Computed values

We ran DD-RSH-CAM on kesterite-type copper zinc tin sulfide and found that its computed band gap is 1.67 eV.